DFT results

We ran PBEsol on zinc-blende SiGe and found that its m_h* (harmonic average over directions) is 0.144 m_e.
We ran r2SCAN on ZnTe and found that its m_h* (harmonic average over directions) is 0.228 m_e. In experiments on ZnTe (F-43m), the hole mass is 0.6 m_e (zincblende).
We ran GLLB-SC on GaBPSb (P3m1, No. 156) (+3% (0001) biaxial strain) and found that its m_h* (harmonic average over directions) is 0.223 m_e.
When Mg3ZnO4 (Pm-3m) (-1% biaxial strain in the (001) plane) is calculated with PBEsol+D3(BJ) (remark: doubtful), the m_h* (harmonic average over directions) is 0.759 m_e.
When Cd2BeSeTe2 (I-4m2, No. 119) is calculated with WC, the m_h* (harmonic average over directions) is 0.205 m_e.
We ran TASK on monoclinic ZrO2 (remark: doubtful) and found that its m_h* (harmonic average over directions) is 3.010 m_e.
When cubic K2SiF6 is calculated with PBE (remark: doubtful), the m_h* (harmonic average over directions) is 5.922 m_e.
We ran PBEsol on AlB2N2P (I-4m2) and found that its m_h* (harmonic average over directions) is 0.371 m_e.